DFT results

Formula  Symmetry  System  Theory  Remark  Surface energy [J m-2]
Ga2InRhSc4  R-3m  (11-20) face, 7.1 Å slab  HSE06  doubtful: it includes the strain energy of another functional's geometry  1.15
Au5SnY6  Cmmm  (010) face, 7.6 Å slab  r²SCAN+D3(BJ)  -  1.28